Computed values

- C segregant at the N-terminated Rh(111)/WC-type TaN(0001) coincidence interface, one solute per 1.00 nm² of interface, lattice-matched at 16:13 surface cells with a 13.9° twist, mismatch strain of 1.5% and 1.5% taken up by TaN: r2SCAN (remark: not checked against measurements; an idealized interface, with no sites tried inside the TaN; the host has moments that may be an artifact; the fracture surfaces are metastable) surface segregation energy of an interstitial solute from bulk Rh onto the TaN fracture surface (< 0 when bound) 0.26 eV
- Ruddlesden-Popper Sr3Sn2O7, stress-free, space group Cmc21, the ideal Ruddlesden-Popper cell's axes a ≤ b: PBEsol (remark: the same calculation in PBEsol on the r2SCAN+rVV10 structure missed its lab check) high-frequency dielectric constant along a 4.19, high-frequency dielectric constant along b 4.19, high-frequency dielectric constant along c 4.15
- electron-induced loss of a singly charged fluorine cation from gas-phase SnFBr₂ leaving neutral SnBr₂ and 2 free electrons: CCSD(T)//ωB97X-D3(BJ) (remark: not checked against measurements) 0 K thermochemical threshold energy 20.30 eV
- amorphous Si₃N₄ film surface with NH₂ and NH site densities of 4.3 and 4.3 nm⁻², respectively, reaction N-H* + AlEt3 → N-AlEt2* + C2H6 (AlEt3 = triethylaluminium), 1.16 nm² of surface per supercell: r2SCAN+rVV10 (remark: not checked against measurements; its edge-sharing tetrahedra may be unusually reactive; one patch of a glass that a learned potential made; the slab has a lower form) adsorbed-product state energy with respect to the isolated reactants -1.91 eV, overall reaction energy, separated reactants to separated products -1.66 eV, reaction energy between isolated reactants and isolated products, surface annealed -2.40 eV, desorption energy of the gaseous by-product 0.25 eV
- the Σ11 (113)[1-10] symmetric tilt grain boundary in rock-salt MgO: r2SCAN (remark: not checked against measurements) work of separation 1.72 J m-2
- SF6 adsorbed on hydroxylated anatase TiO2(001), with 4.7 terminal OH per nm², coverage 0.78 per nm², intact: r2SCAN+rVV10 (remark: the real surface's reconstruction is left out) shortest non-bonded adsorbate F to surface Ti distance 3.21 angstrom, largest S-F bond length change, adsorbed minus free molecule 0.011 angstrom
- an isolated pair of neutral P and Pb atoms, lowest electronic state found, relative to the separate atoms: scalar-relativistic PBE0 (remark: not checked against measurements; lacks spin-orbit coupling, which matters here) energy relative to the separated atoms at R = 1 Å 146.2 eV, energy relative to the separated atoms at R = 1.1 Å 94.63 eV, energy relative to the separated atoms at R = 1.2 Å 62.08 eV, energy relative to the separated atoms at R = 1.3 Å 40.74 eV, energy relative to the separated atoms at R = 1.4 Å 26.35 eV, energy relative to the separated atoms at R = 1.5 Å 16.49 eV
- amorphous carbon-doped silicon oxide (SiCOH) with a methyl/Si molar ratio of unity (represented by Si₂₂C₂₂O₃₃H₆₆), reaction Si-CH3 + H2 → Si-H + CH4 of one molecule with one Si-CH3 bond, one bond chosen for product stability, 1.85 Å long, coordination 3 O + 1 C at the attacked Si and 3 H + 1 Si at the leaving C, angles to the bond at that C 110°, 110°, 113°: PBE0-D3(BJ) on r2SCAN+rVV10 geometries (remark: the glass is a bond-switching model) computed E_LUMO − E_HOMO at Γ for the starting cell without the molecule 7.65 eV, computed Γ-point electronic gap of the cell in the initial state (molecule in place, not yet reacted) 7.69 eV, computed E_g (Γ point, TS) 6.26 eV, computed supercell band gap at Γ in the product state 7.64 eV
- cubic C in Fd3̄m, point defect Se_C, most stable geometry for each charge state: HSE06 shift of the defect formation energy on -1.5% hydrostatic volume change, q = +1, Fermi level pinned at the valence band maximum 531 meV, shift of the defect formation energy on +1.5% hydrostatic volume change, q = +1, Fermi level pinned at the valence band maximum -518 meV, strain-induced change in formation energy of the defect in charge state +1 with the Fermi level at the valence band maximum, most favourable orientation, (001) biaxial strain of -2% 1318 meV, strain-induced change in formation energy of the defect in charge state +1 with the Fermi level at the valence band maximum, most favourable orientation, (001) biaxial strain of +2% -1179 meV, strain-induced shift in formation energy for the lowest-energy defect orientation, uniaxial stress along [110], -1% strain, q = +1, E_F = E_VBM 294 meV
- dissociation of adsorbed PF₃ into adsorbed PF₂ and an adsorbed F atom on Si-terminated MnP-type RhSi(011) (axes b < a < c): harmonic transition-state theory on RPBE//rev-vdW-DF2 log10 k_f(200 °C) in s⁻¹ 5.9, log10 k_f(300 °C) in s⁻¹ 7.0, log10 k_f(400 °C) in s⁻¹ 7.8, log₁₀(k_−1/s⁻¹), reverse step, per site with θ = 1 for each reacting adsorbate, T = 300 °C -0.3, common logarithm of the reaction probability per molecule striking the surface from the gas at 300 °C -5.0
- gaseous RuBr2, name: ruthenium dibromide: ωB97M-V without VV10//ωB97X-D3(BJ) magnitude of the dipole moment 0.00 D
- gaseous SiClBrI⁺, cation of: bromochloroiodosilyl radical: ωB97M-V//ωB97X-D3(BJ) lowest-energy spin multiplicity 1